- CClLaN2 (P21/m), hole trapped by its own lattice distortion: r2SCAN meta-GGA polaron self-trapping energy 0.41 eV, energy level above the valence band maximum 1.06 eV, lattice deformation energy 0.65 eV
- cubic cuprous nitride, hole trapped by its own lattice distortion: r2SCAN meta-GGA (remark: no self-trapped carrier was found) polaron self-trapping energy 0.00 eV
- OsSbSe (P21/c), hole trapped by its own lattice distortion: r2SCAN meta-GGA (remark: no self-trapped carrier was found) polaron self-trapping energy 0.00 eV
- Cu2S2SiTe2Zn (C2), electron trapped by its own lattice distortion: r2SCAN meta-GGA (remark: no self-trapped carrier was found) polaron self-trapping energy 0.00 eV
- HgSe3Zn2 (Cc), electron trapped by its own lattice distortion: r2SCAN+rVV10 (remark: no self-trapped carrier was found) polaron self-trapping energy 0.00 eV
- Na4CdU3N8 (R-3m), self-trapped electron: r2SCAN meta-GGA polaron self-trapping energy 0.17 eV, energy level below the conduction band minimum 0.54 eV, lattice deformation energy 0.37 eV, hopping activation energy E_a 0.05 eV
- Ba2S4Ti (Pnma), electron trapped by its own lattice distortion: r2SCAN+rVV10 polaron self-trapping energy 0.07 eV, energy level below the conduction band minimum 0.49 eV, lattice deformation energy 0.42 eV
- ordered PbZr0.5Ti0.5O3 (P4mm), hole trapped by its own lattice distortion: r2SCAN meta-GGA (remark: no self-trapped carrier was found) polaron self-trapping energy 0.00 eV
- TiSnO3 (P21/m), self-trapped hole: r2SCAN+rVV10 polaron self-trapping energy 0.30 eV, energy level above the valence band maximum 1.20 eV, lattice deformation energy 0.90 eV, hopping activation energy E_a 0.20 eV
- ordered Hg0.5Cd0.5O (R-3m), hole trapped by its own lattice distortion: r2SCAN meta-GGA (remark: no self-trapped carrier was found) polaron self-trapping energy 0.00 eV
- calcium closo-dodecaborate (C2/c), hole trapped by its own lattice distortion: r2SCAN meta-GGA polaron self-trapping energy 0.61 eV, energy level above the valence band maximum 1.70 eV, lattice deformation energy 1.09 eV, hopping activation energy E_a 0.61 eV
- ordered Ge0.125Si0.875 (P-43m), hole trapped by its own lattice distortion: r2SCAN meta-GGA (remark: no self-trapped carrier was found) polaron self-trapping energy 0.00 eV
- tritin tetraoxide (P21/c), electron trapped by its own lattice distortion: r2SCAN+rVV10 (remark: no self-trapped carrier was found) polaron self-trapping energy 0.00 eV
- BaS3Te (Pnma), electron trapped by its own lattice distortion: r2SCAN+rVV10 polaron self-trapping energy 0.16 eV, energy level below the conduction band minimum 1.08 eV, lattice deformation energy 0.92 eV
- KAg5S3 (P-62c), self-trapped hole: r2SCAN meta-GGA (remark: no self-trapped carrier was found) polaron self-trapping energy 0.00 eV
- PbC12N4H10Br2 (P-1), self-trapped electron: r2SCAN+rVV10 (remark: no self-trapped carrier was found) polaron self-trapping energy 0.00 eV